{"compound": "CH3C(C)CH3(ads) → CH3C(C)CH2(ads) + H(ads) on the Ru(0001) surface", "method": "r2SCAN+rVV10//rev-vdW-DF2", "remark": "the same calculation in rev-vdW-DF2 missed its lab check", "intrinsic activation energy of the surface step, from the adsorbed reactant [eV]": 0.73}
{"compound": "C2H4(ads) → CH2CH(ads) + H(ads) on the Ir(211) surface", "method": "RPBE//rev-vdW-DF2", "intrinsic activation energy of the surface step, from the adsorbed reactant [eV]": 0.30, "transition-state energy relative to the gas-phase reactant [eV]": -1.02}
{"compound": "the reaction CH2C(CH2)N* → CH2CN* + CH2* on Si-terminated NiSi2(111)", "method": "RPBE//rev-vdW-DF2", "intrinsic activation energy of the surface step, from the adsorbed reactant [eV]": 1.90}
{"compound": "formation of surface-bound cyclopentadienyl and SiCl from adsorbed cyclo[CH(SiCl)CHCHCHCH] on the Si termination of tetragonal MoSi2(112)", "method": "optB88-vdW//rev-vdW-DF2", "remark": "the same calculation in rev-vdW-DF2 missed its lab check; the surface itself rearranges", "intrinsic activation energy of the surface step, from the adsorbed reactant [eV]": 0.86}